Computed values

With r²SCAN, we obtain for the (0001) surface of MgAg4Al2 (R-3m) (20.8 Å film) an E_surf of 0.8 J m⁻².
With GGA-PBEsol, we obtain for a (1 0 0)-oriented InAlAsSb surface (No. 59) (film 12.5 angstroms in thickness) an E_surf of 0.4 J m⁻².